Simulation summary

rev-vdW-DF2 run on *CO₂ → *CO + *O over Mo(111) (remark: not checked against measurements) finished: ΔrE for separately adsorbed species = -0.59 eV
r2SCAN+rVV10//rev-vdW-DF2 run on reaction Ru(cymene)(tmm)* + O* → Ru(cymene)* + CH2C(CH2)CH2O* on Ru(0001), cymene: p-cymene, tmm: trimethylenemethane (remark: this method puts whole depositions too far uphill) finished: ΔrE for separately adsorbed species = -1.83 eV
RPBE//rev-vdW-DF2 run on loss of one H atom from adsorbed CH₃CHCH₃ to the Co/Si-terminated CoSi(100) surface, leaving CH₃CCH₃* and H* (remark: not checked against measurements) finished: ΔrE for separately adsorbed species = 0.47 eV
r2SCAN+rVV10 run on bare TiN(100), reaction SiH2I2 → SiH2I* + I* at a full inhibitor layer of aniline (bound by aniline → C6H6N* + ½ H2; 4.5 per nm²), 1.78 nm² cell (remark: not checked against measurements) finished: ΔEr for forming the adsorbed products from the non-interacting reactants = 0.42 eV
r2SCAN+rVV10//rev-vdW-DF2 run on the reaction CH2C* → CHC* + H* on Si-terminated tetragonal MoSi2(112) (remark: not checked against measurements; the surface itself rearranges) finished: ΔrE for separately adsorbed species = -0.16 eV
rev-vdW-DF2//r2SCAN+rVV10 run on amorphous SiO2 with 4.1 OH per nm², reaction Ru(C6H6)(chd) → Ru(C6H6)* + chd (Ru(C6H6)(chd) = (benzene)(1,3-cyclohexadiene)ruthenium) at a full inhibitor layer of bis(dimethylamino)dimethylsilane (bound by SiMe2(NMe2)2 + H* → SiC4H12N* + C2H7N; 2.1 per nm²), 1.45 nm² cell (remark: not checked against measurements; includes a rearrangement of the surface; one patch of a glass that a learned potential made; the slab has a lower form) finished: overall reaction energy, separated reactants to separated products = 3.60 eV
RPBE//rev-vdW-DF2 run on reaction Mo(N(CH3)2)3N* + H* → Mo(N(CH3)2)2N* + HN(CH3)2* on Mo/N-terminated β-Mo2N(001) (remark: this method puts whole depositions too far uphill) finished: ΔrE for separately adsorbed species = -0.15 eV
r2SCAN+rVV10//rev-vdW-DF2 run on reaction Ir(EtCp)(cod)* → Ir(cod)* + (EtCp)* on Ir(111), cod: 1,5-cyclooctadiene (remark: this method puts whole depositions too far uphill) finished: ΔrE for separately adsorbed species = -3.20 eV
RPBE//rev-vdW-DF2 run on reaction TiBr4* + Si* → TiBr3* + SiBr* on Si/Ti-terminated C54-TiSi2(131) (axes a < b < c) (remark: this method puts whole depositions too far uphill) finished: ΔrE for separately adsorbed species = 0.21 eV
rev-vdW-DF2//r2SCAN+rVV10 run on Si(100) (2×1) reconstructed surface with every dimer atom capped by one Cl, reaction Cl* + AsH3 → AsH2* + HCl, slab cell with a surface area of 1.18 nm² (remark: not checked against measurements) finished: overall reaction energy, separated reactants to separated products = 0.29 eV
RPBE//r2SCAN+rVV10 run on Al(111) with 3.6 H per nm² on its terrace, etch step *AlH + *H → AlH2(g) (the Al is an adatom, and takes H from the terrace), 1.10 nm² cell (remark: not checked against measurements) finished: reaction energy excluding product desorption = -0.73 eV
optB88-vdW//rev-vdW-DF2 run on the reaction CH3CHCH2* → CH3CHCH* + H* on Si-terminated MnP-type RhSi(011) (axes b < a < c) (remark: not checked against measurements) finished: ΔrE for separately adsorbed species = 0.20 eV
rev-vdW-DF2//r2SCAN+rVV10 run on clean (110) surface of tungsten, reaction HfCl4 → HfCl3* + Cl* at a full inhibitor layer of C6H6 (bound by C6H6 → C6H5* + ½ H2; 2.7 per nm²), less one molecule per cell,, slab cell with a surface area of 1.48 nm² (remark: not checked against measurements; its electronic state is in doubt) finished: ΔEr for forming the adsorbed products from the non-interacting reactants = -2.52 eV
optB88-vdW//r2SCAN+rVV10 run on amorphous Si3N4 with 4.3 NH2 and 4.3 NH per nm², reaction N-H* + Ru(EtCp)2 → N-Ru(EtCp)* + EtCpH (Ru(EtCp)2 = bis(ethylcyclopentadienyl)ruthenium) at a full inhibitor layer of methanesulfonic acid (bound by MeSO3H + NH2* → CH3SO3* + NH3; 3.4 per nm²), less one molecule per cell,, 1.16 nm² cell (remark: not checked against measurements; its edge-sharing tetrahedra may be unusually reactive; one patch of a glass that a learned potential made; the slab has a lower form) finished: ΔEr for forming the adsorbed products from the non-interacting reactants = 0.79 eV
RPBE//r2SCAN+rVV10 run on clean (100) surface of copper, reaction MoF6 → MoF5* + F*, slab cell with a surface area of 1.01 nm² (remark: not checked against measurements) finished: ΔEr for forming the adsorbed products from the non-interacting reactants = 0.73 eV
rev-vdW-DF2 run on surface decomposition of CHNH* to CNH* + H* on the Si termination of TaSi₂(101̄2) (remark: not checked against measurements) finished: ΔrE for separately adsorbed species = 0.06 eV